Computed values

I4/mmm CsAuCl3(100) on Fm-3m LiCl(100); r2SCAN+rVV10; W$_{sep}$ 0.232 J/m2; minimum interfacial distance 2.46 Å; interface dipole barrier -0.0480 eV
MgAl$_{2}$Se$_{4}$(0001)/GaAs(111)A, coincidence cell 2; r2SCAN+rVV10; W$_{sep}$ 0.341 J/m2; minimum interfacial distance 3.10 Å; interface dipole barrier -0.580 eV